Formula & System & Theory & Remark & Result \\
\hline
SiH3SiHSiH3* → SiH3SiH* + SiH3* step on ruthenium/silicon-terminated CsCl-type RuSi(110) & - & harmonic transition-state theory on RPBE//rev-vdW-DF2 & a bond is so stretched that an adsorbate may be little more than its pieces; the surface itself rearranges; only an estimate, as no saddle converged & log10 of the forward rate coefficient in s⁻¹ at 200 °C 4.2; log10 of the forward rate coefficient in s⁻¹ at 300 °C 5.7; log10 of the forward rate coefficient in s⁻¹ at 400 °C 6.7; log10(k_rev/s⁻¹) at 300 °C, per site at unit coverages 5.0 \\
elementary step COH* + * → CO* + H* on Rh(211) & - & harmonic transition-state theory on optB88-vdW//rev-vdW-DF2 & the same calculation in rev-vdW-DF2 missed its lab check on barriers & log10 of the forward rate coefficient in s⁻¹ at 200 °C 10.8; log10 of the forward rate coefficient in s⁻¹ at 300 °C 11.1; log10 of the forward rate coefficient in s⁻¹ at 400 °C 11.3; log10(k_rev/s⁻¹) at 300 °C, per site at unit coverages 1.6 \\
reaction Mo(CH2CHCH2)Cp(CO)2* → Mo(cyclo[CCHCHCHCH])(CH2CHCH2)(CO)2* + H* on Mo(110) precovered with 11.4 H per nm² & supercell area of 1.75 nm² & harmonic transition-state theory on rev-vdW-DF2 & this method missed its lab check on clean surfaces' barriers; an adsorbed state may be short-lived; may be too fast, as any rise to the separated fragments isn't counted & log10 of the forward rate coefficient in s⁻¹ at 200 °C -4.8; log10 of the forward rate coefficient in s⁻¹ at 300 °C -1.7; log10 of the forward rate coefficient in s⁻¹ at 400 °C 0.4 \\
AlH(CH3)2F + TiF3 → Al(CH3)2F + TiHF3 reaction with all species adsorbed on Al-terminated Al3Ti(110) & - & harmonic transition-state theory on r²SCAN+rVV10//rev-vdW-DF2 & the same calculation in rev-vdW-DF2 missed its lab check on barriers; may include the slab's own magnetism & log10 of the forward reaction rate per site in s⁻¹ at unit coverages and 200 °C 8.5; log10 of the forward reaction rate per site in s⁻¹ at unit coverages and 300 °C 9.2; log10 of the forward reaction rate per site in s⁻¹ at unit coverages and 400 °C 9.7 \\